Simulation summary

Au2In2SnSb [R3m] | r2SCAN meta-GGA | B_0 73 GPa
Sn3ZrO [#221] | r2SCAN meta-GGA | B_0 94 GPa
Mn2V2Se3S3 [Pm] | MACE-MPA-0 (machine-learned potential) | B_0 42 GPa
TiTaCo4Ir2 [Pmm2] | PET-OMat-S (machine-learned potential) | B_0 226 GPa
ScInGaAlS6 [#146] | r2SCAN meta-GGA | B_0 73 GPa
Ta7Co [I4/mmm] | GGA-PBEsol | B_0 212 GPa
YScRh2Te2 [P-4m2] | PET-OMat-S (machine-learned potential) | B_0 97 GPa
Ca2MgCo2 [#71], on the lattice of Ca2MgRh2 | GGA-PBEsol | B_0 40 GPa
PtPd4Cu3 [#47] | EAM (force field) | B_0 165 GPa
Cs2TeO3 [P321] | r2SCAN meta-GGA | B_0 21 GPa
SrPtCu4 [#187] | PET-OMat-S (machine-learned potential) | B_0 98 GPa
SrCoSb [#194], on the lattice of SrPdSb | HSE06 hybrid DFT (remark: doubtful) | B_0 47 GPa
Sn4H8N2S2 [#15] | rVV10 | B_0 13 GPa
AsSb [#12] | GGA-PBEsol | B_0 49 GPa
ZnGa2SnN4 [#6] | PET-MAD-S 1.6 (machine-learned potential) | B_0 165 GPa
Ta4VCr5 [#123] | MACE-MPA-0 (machine-learned potential) | B_0 238 GPa
InAgSe2 [#113] | PET-OMat-S+D3(BJ) (machine-learned potential) | B_0 52 GPa; vs experiment: InAgSe2 (chalcopyrite, I-42d): bulk modulus = 42 GPa
beta-cristobalite-like CO2 | MACE-MPA-0 (machine-learned potential) | B_0 131 GPa; vs experiment: bulk modulus = 136 GPa (V (partially collapsed β-cristobalite), EOS fit to 8-65 GPa data, XRD equation of state)
Cd5HgSe4Te2 [#156] | r2SCAN meta-GGA | B_0 47 GPa
ordered ZrTaSi0.25Ge0.75 [#6], on the lattice of Zr4Mo4SiGe3 | r2SCAN meta-GGA | B_0 208 GPa
RuGa2 [#123] | PET-MAD-S 1.6 (machine-learned potential) | B_0 120 GPa
CaCdV2O7 [#5] | GGA-PBEsol | B_0 84 GPa
RbInHf2O6 [P4/mmm] | MACE-MPA-0 (machine-learned potential) | B_0 126 GPa
BaAuZn2Pb [I4mm] | r2SCAN meta-GGA | B_0 54 GPa
Zr4SiN5 [R-3m] | PET-OMat-S (machine-learned potential) | B_0 228 GPa
ordered W1.5Mo0.5Si [#42] | PET-MAD-S 1.6 (machine-learned potential) | B_0 243 GPa
VNiGa [#194] | HSE06 hybrid DFT | B_0 186 GPa
LiSr2RuO6 [#87] | SevenNet-0 (machine-learned potential) | B_0 96 GPa
Ce2CuRh5B2 [#139] | MACE-MPA-0 (machine-learned potential) | B_0 174 GPa
InGaNAs [Cm] | PET-OMat-S (machine-learned potential) | B_0 80 GPa
KHgH3 [#221] | HSE12s | B_0 44 GPa
BaMn2PSb [#107] | MACE-MPA-0 (machine-learned potential) | B_0 54 GPa